Computed values

Within BEEF-vdW, Heusler HfCo2Ga is found to have an average volume per atom of 14 Å³ per atom.